PET-OMAD-S (machine-learned potential) predicts that GeSi15 [Amm2, #38] (-2.4% biaxial strain in the (010) plane, other dimensions held) has an energy relative to the unstrained cell of 15.83 meV/atom and a mean in-plane stress, positive in tension of -5.474 GPa.
LDA gives rock-salt LiCl [Fm-3m] a hole mass (harmonic mean over directions) of 1.215 m_e.
PET-OMAD-S (machine-learned potential) gives InGa5SbAs5 [P3m1, #156] an elastic constant C44 of 26.72 GPa, a Poisson's ratio (Hill average) of 0.270, a Vickers hardness (empirical estimate) of 4.723 GPa, a longitudinal speed of sound in a polycrystal of 4.287 km/s, a transverse speed of sound in a polycrystal of 2.406 km/s and an elastic Debye temperature of 274.2 K.
LDA predicts that CrMnV2O8 [C2/m, #12] (-0.5% biaxial strain in the (001) plane) has a theoretical band gap of 0.00 eV.
PBEsol gives a 2D slab of HfW2S3Se3 (+0.5% biaxial strain in its plane) a lowest optical phonon at the zone centre (negative if imaginary) of 61.51 cm⁻¹.
SevenNet-l3i5 (machine-learned potential) gives GeSiCSn [Pmn21, #31] (+1.5% uniaxial strain along [100]) a volume of 17.4 Å³/atom.
PET-MAD-S 1.6 (machine-learned potential) predicts that CuAu-type InGaAs2 (+3% uniaxial strain along [110], other dimensions held) (remark: without LO-TO splitting) has a highest zone-center phonon frequency of 232 cm-1.
PBE gives NbCoSi [Pnma] a volume of 13.5 Å³/atom.
PET-OMAD-S (machine-learned potential) predicts that SrAuSi3 [I4mm, #107] (+2.25% biaxial strain in the (001) plane) has a lowest optical phonon at the zone centre (negative if imaginary) of 94.26 cm⁻¹.
PBEsol predicts that RuPbS4 [Cmmm, #65] has a volume of 21.4 Å³/atom.
WC predicts that ScInN2 [Cm, #8] has a mean electron effective mass of 0.19 m_e.
PET-MAD-S 1.6 (machine-learned potential) predicts that WCrO6 [P4/nmm, #129] has a shear modulus (Hill average) of 46.20 GPa, a Young's modulus (Hill average) of 109.4 GPa, an elastic constant C11 of 262.2 GPa, an elastic constant C12 of 101.1 GPa, an elastic constant C13 of 36.16 GPa and an elastic constant C33 of 18.91 GPa.
PET-OMat-S (machine-learned potential) predicts that PbGe3 [P3m1, #156] (remark: without LO-TO splitting) has a highest zone-center phonon frequency of 246 cm-1.
PET-MAD-S 1.6 (machine-learned potential) predicts that GeSi3O8 [C2/m, #12] (+1.5% biaxial strain in the (100) plane) has a volume of 8.3 Å³/atom.
PBEsol predicts that Fe5CoNi2B8 [Pm, #6] has a formation energy of -0.43 eV/atom.
PBE gives SnPTe3 [P21/c, #14] a mean electron effective mass of 0.35 m_e.